First-principles data

trigonal Ir3P3I5Cl (P31m)
functional: rVV10
volume: 26 Å³/atom

orthorhombic HfTi2Si6 (C222)
functional: DFT (PBEsol)
volume: 15 Å³/atom